DFT results

When GaB₃As₂Sb₂ [P3m1] is calculated with PBEsol, the enthalpy of formation is 0.21 eV/atom.